DFT results

LiZrRuSb (No. 216) was studied in DFT-LDA, where its calculated bandgap equals 1.16 eV. Within DFT-LDA, Cd2Hg2Zn3Te7 (No. 160) is found to have a calculated bandgap of 0.19 eV. Within HSE06 hybrid DFT, CsAgAsCl6 (C2) (+1% uniaxial strain along [001], other dimensions held) is found to have a calculated bandgap of 0.00 eV. Within MS-B86bl, HfAu (No. 129) (same cell size and shape as TaAu) is found to have a calculated bandgap of 0.00 eV. CuGeSbTe (No. 160) (applied [0001]–[11-20] shear of +2.4%) was studied in HSE06 hybrid DFT, where its calculated bandgap equals 0.00 eV. KPO3 (potassium metaphosphate) (No. 160) was studied in PBE0@PBE, where its calculated bandgap equals 5.89 eV. MgAg2PbSe4 (No. 121) was studied in DFT-LDA, where its calculated bandgap equals 0.00 eV. Within DD-RSH-CAM, hexagonal Li3Sb (P63/mmc) is found to have a calculated bandgap of 1.04 eV. Experimentally, it has a band gap of 1.0 eV (hexagonal, n-type photocathode).